* Ba₆NO₃F₂ (C2/m): HSE06 hybrid DFT electronic density of states near the Fermi level (within about 0.4 eV) 0.183 states/eV per atom
* Zr₂Ti₃C₅ (R3̄m), neutral interstitial oxygen, 40-atom cell: DFT (PBEsol) electronic density of states near the Fermi level (within about 0.4 eV) 0.178 states/eV per atom
* W2Co3Pt4 (C2/m): HSE12 electronic density of states near the Fermi level (within about 0.4 eV) 0.317 states/eV per atom, spin polarization around the Fermi energy 11.64 %, largest on-site spin moment 2.404 μ_B
* TaPd (P4/nmm), palladium-site titanium, 1 in 16: r2SCAN meta-GGA electronic density of states near the Fermi level (within about 0.4 eV) 0.648 states/eV per atom
* BaPdIn (P2₁3): HSE06 hybrid DFT electronic density of states near the Fermi level (within about 0.4 eV) 0.547 states/eV per atom
* ZrPtNi₂Pd₂ (Imm2): r2SCAN meta-GGA electronic density of states near the Fermi level (within about 0.4 eV) 0.857 states/eV per atom, Voigt–Reuss–Hill shear modulus 82.74 GPa, Young's modulus (Voigt–Reuss–Hill average) 218.9 GPa, νH 0.323, longitudinal sound speed in the polycrystalline material 5.173 km s⁻¹, transverse sound velocity vt of the polycrystalline aggregate 2.646 km s⁻¹
* MgHfPd2 (P63/mmc), neutral Hf-on-Mg antisite, 32-atom cell: DFT (PBEsol) electronic density of states near the Fermi level (within about 0.4 eV) 0.611 states/eV per atom
* Y3Zn2Al7 (C2/m), Lu substituting for Y (16-fold site), 1 in 9: BEEF-vdW electronic density of states near the Fermi level (within about 0.4 eV) 0.361 states/eV per atom
* Sn₂Ge₃ (Cm), tin-site arsenic (site 1 of 4), 1 in 12: HSE06 hybrid DFT electronic density of states near the Fermi level (within about 0.4 eV) 0.135 states/eV per atom
* VSn₂NbS₈ (P2/m): r²SCAN+D3(BJ) electronic density of states near the Fermi level (within about 0.4 eV) 0.213 states/eV per atom, spin polarization around the Fermi energy 70.08 %, largest on-site spin moment 1.622 μ_B
* α-Ti₂O₃, titanium-site yttrium, 1 in 16: r²SCAN+D3(BJ)-ATM electronic density of states near the Fermi level (within about 0.4 eV) 0.454 states/eV per atom
* RhMnNi₂Se₈ (C2/m): rVV10 (remark: not the ground state) electronic density of states near the Fermi level (within about 0.4 eV) 0.486 states/eV per atom, spin polarization around the Fermi energy -7.07 %, Voigt–Reuss–Hill shear modulus 21.74 GPa, Young's modulus (Voigt–Reuss–Hill average) 57.51 GPa, highest zone-center phonon frequency of the computed cell 251.0 1/cm, largest on-site spin moment 2.865 μ_B